{"compound": "AlBiSe2", "space_group": "R-3m, rhombohedral", "method": "r2SCAN+rVV10", "density of states at the Fermi energy [per eV per atom]": 0.12}
{"compound": "F4Tl2V", "space_group": "I4/mmm, tetragonal", "method": "HSE06", "largest magnitude of the magnetisation integrated over one V-centred atomic sphere [μB]": 2.26}
{"compound": "InS4SnZn", "space_group": "Imma, orthorhombic", "method": "r2SCAN", "average Bader charge of Zn [e]": 0.99, "average Bader charge of In [e]": 1.46, "average Bader charge of Sn [e]": 1.38, "average Bader charge of S [e]": -0.96}
{"compound": "S2ScTl", "space_group": "R-3m, rhombohedral", "method": "r2SCAN with spin–orbit coupling", "spin-orbit-induced spin splitting in the valence band [meV]": 0.00, "valence-band spin-splitting constant [eV Å]": 0.00, "conduction band spin-splitting energy [meV]": 0.00, "spin-splitting parameter α of the conduction band [eV Å]": 0.00}
{"compound": "C13H8Br3NO", "space_group": "P-1, triclinic", "method": "r2SCAN with spin–orbit coupling", "spin-orbit-induced spin splitting in the valence band [meV]": 0.00, "valence-band spin-splitting constant [eV Å]": 0.00, "conduction band spin-splitting energy [meV]": 0.00, "spin-splitting parameter α of the conduction band [eV Å]": 0.00}
{"compound": "(CNS3Br)(AsF6)", "space_group": "P-1", "method": "r2SCAN+rVV10", "E_form [eV/atom]": -1.20}
{"compound": "Ti4IrC2", "space_group": "Cmcm", "method": "r2SCAN", "imaginary part of the interband dielectric function at 3 eV": 18, "imaginary part of the interband dielectric function at 5 eV": 10}
{"compound": "Au5Mg4Zn", "space_group": "P4/mmm, tetragonal", "method": "r2SCAN", "distance between the nearest gold and zinc atoms [Å]": 2.75, "distance between the nearest magnesium and gold atoms [Å]": 2.82}
{"compound": "Dy2Na3O6Tb", "space_group": "C2/m, monoclinic", "method": "r2SCAN shifted to the HSE06 gap", "remark": "4f levels left out", "E_onset (direct absorption, α = 1/μm) [eV]": 5.82, "computed absorption onset energy minus bandgap [eV]": 0.00, "E_onset (direct absorption, α = 10/μm) [eV]": 6.24, "α_dir(589 nm) [per μm]": 0.00, "ideal solar conversion efficiency of a 0.5 micron thick PV cell without phonon-assisted absorption [%]": 0.0}
{"compound": "Bi9Ti8", "space_group": "P4/nmm, tetragonal", "method": "r2SCAN", "volume per atom [Å3/atom]": 23.1}
{"compound": "Nb2V3W2", "space_group": "C2/m, monoclinic", "method": "r2SCAN", "distance between the nearest vanadium and tungsten atoms [Å]": 2.63, "nearest-neighbour spacing d(V–V) [Å]": 2.64, "nearest-neighbour spacing d(Nb–Nb) [Å]": 2.71}
{"compound": "Cs3Te6U2Y", "space_group": "C2/m, monoclinic", "method": "r2SCAN+rVV10 shifted to the HSE06 gap", "computed absorption onset energy minus bandgap [eV]": 0.09, "E_onset (direct absorption, α = 10/μm) [eV]": 1.60, "α_dir(589 nm) [per μm]": 3.7, "ideal solar conversion efficiency of a 0.5 micron thick PV cell without phonon-assisted absorption [%]": 28.7}
{"compound": "AlAuCaZn2", "space_group": "Imm2, orthorhombic", "method": "r2SCAN", "imaginary part of the interband dielectric function at 3 eV": 7.6, "imaginary part of the interband dielectric function at 5 eV": 5.1}
{"compound": "MgZr3NiIr2Al2", "space_group": "Amm2", "method": "r2SCAN", "size of the Ni NMR quadrupolar coupling CQ [MHz]": 9.80, "maximum nickel nuclear quadrupole resonance (NQR) frequency [MHz]": 5.10, "zz component of the Al electric-field-gradient tensor in its principal axis system [×10²¹ V/m²]": 0.80, "asymmetry parameter of the electric field gradient at Al": 0.36, "size of the Al NMR quadrupolar coupling CQ [MHz]": 2.84, "maximum aluminum nuclear quadrupole resonance (NQR) frequency [MHz]": 0.830}
{"compound": "F9KMo2O2", "space_group": "P2/c, monoclinic", "method": "r2SCAN+rVV10", "me* (2° from [100]) [mₑ]": 9.4, "effective mass of electrons along the crystallographic b axis [mₑ]": 30}
{"compound": "Dy2O13Te5", "space_group": "P-1, triclinic", "method": "r2SCAN+rVV10", "C24 [GPa]": 6.1, "C25 [GPa]": -0.5, "C26 [GPa]": -6.9, "C34 [GPa]": -5.0, "C35 [GPa]": 8.3, "C36 [GPa]": 3.7}
{"compound": "HfO12Rb2U3", "space_group": "R-3m, rhombohedral", "method": "r2SCAN shifted to the HSE06 gap", "refractive index n (λ → ∞)": 1.94, "ε_inf": 3.77, "refractive index n (λ = 589 nm)": 2.00, "static electronic birefringence": 0.001, "Δn at 589 nm": 0.012, "V-number": 23}
{"compound": "Al3CoGe2Y3", "space_group": "P-62m, hexagonal", "method": "r2SCAN", "unscreened Drude ħω_p [eV]": 2.79, "lowest principal unscreened plasma frequency [eV]": 2.61, "lowest plasmon energy [eV]": 15.27, "opaque-surface solar absorptance α_sol [%]": 51, "daylight transmission at 10 nm thickness [%]": 19, "width of the hyperbolic region [eV]": 0.00}
{"compound": "HoS8Tl4Tm3", "space_group": "R-3m, rhombohedral", "method": "r2SCAN+rVV10", "effective mass of holes in the a–b plane [mₑ]": 0.65, "hole effective mass along c [mₑ]": 0.19}
{"compound": "MnNa2Se6Ti2", "space_group": "C2/m, monoclinic", "method": "r2SCAN", "width of the fully spin-polarized energy window below the VBM [eV]": 0.36, "spin splitting between the conduction band edges [eV]": 0.03}
{"compound": "chalcopyrite As2SiZn", "method": "r2SCAN", "electron effective mass in the ab plane [mₑ]": 0.31, "me* along c [mₑ]": 0.50}
{"compound": "Ba2AuScO6", "space_group": "R-3m", "method": "r2SCAN", "DOS effective mass md* of the conduction band [mₑ]": 31, "NC (300 K) [cm^-3]": 4.4e+21, "energy offset of the second conduction band from the first [eV]": 0.00, "effective hole mass [mₑ]": 3.0, "mdh* [mₑ]": 7.3, "Nv at room temperature [cm^-3]": 5e+20}
{"compound": "NpP2S6", "space_group": "P42/m, tetragonal", "method": "r2SCAN+rVV10", "zz component of the P electric-field-gradient tensor in its principal axis system [×10²¹ V/m²]": 1.57, "asymmetry parameter of the electric field gradient at P": 0.20}
{"compound": "inverse spinel Al2NiO4", "space_group": "Imma, orthorhombic", "method": "r2SCAN+U", "antiferromagnetic-to-paramagnetic transition temperature [K]": 19, "mean-field estimate of the ordering temperature [K]": 33, "paramagnetic Curie temperature θp [K]": -17, "bandwidth of the spin-wave dispersion [meV]": 17, "max. magnon speed [km s⁻¹]": 4.0}
{"compound": "Au2RhY5", "space_group": "Pbam, orthorhombic", "method": "r2SCAN", "distance between the nearest yttrium and rhodium atoms [Å]": 2.62, "distance between the nearest yttrium and gold atoms [Å]": 2.96}
{"compound": "Co5CuSe8", "space_group": "F-43m, cubic", "method": "r2SCAN", "net magnetization [μB per atom]": 0.14}
{"compound": "CaO5Se2", "space_group": "Pbcn, orthorhombic", "method": "r2SCAN", "4p orbital population per Se atom (occupied states)": 2.1, "occupied Se 4p band center relative to the valence band maximum [eV]": -4.62, "2p orbital population per O atom (occupied states)": 4.9, "occupied O 2p band center relative to the valence band maximum [eV]": -2.47}
{"compound": "β-BaZn2As2", "space_group": "I4/mmm", "method": "r2SCAN", "imaginary part of the interband dielectric function at 0.5 eV": 0.19, "imaginary part of the interband dielectric function at 0.75 eV": 1.8, "imaginary part of the interband dielectric function at 1 eV": 1.7, "imaginary part of the interband dielectric function at 1.25 eV": 1.4, "imaginary part of the interband dielectric function at 1.5 eV": 1.3, "imaginary part of the interband dielectric function at 2 eV": 2.2}
{"compound": "CaSe4Sn3", "space_group": "Pm, monoclinic", "method": "r2SCAN+rVV10 shifted to the HSE06 gap", "principal refractive index at 589 nm (axis inclined 25° to c)": 4.02, "b-axis refractive index at 589 nm": 4.96, "refractive index n at 19° from [100] (λ = 589 nm)": 4.84}
{"compound": "Al3CaCu", "space_group": "I4mm, tetragonal", "method": "r2SCAN", "size of the Cu NMR quadrupolar coupling CQ [MHz]": 5.85, "maximum copper nuclear quadrupole resonance (NQR) frequency [MHz]": 2.93}
{"compound": "defect chalcopyrite In2Te4Zn", "method": "r2SCAN with spin–orbit coupling", "valence-band ΔSO [eV]": 0.81, "spin-orbit-induced spin splitting in the valence band [meV]": 2, "valence-band spin-splitting constant [eV Å]": 0.21, "conduction band spin-splitting energy [meV]": 2, "spin-splitting parameter α of the conduction band [eV Å]": 0.28}
{"compound": "S4Sc2Ti", "space_group": "C2/m, monoclinic", "method": "r2SCAN shifted to the HSE06 gap", "computed absorption onset energy minus bandgap [eV]": 0.41, "E_onset (direct absorption, α = 10/μm) [eV]": 1.50, "ideal solar conversion efficiency of a 0.5 micron thick PV cell without phonon-assisted absorption [%]": 20.9}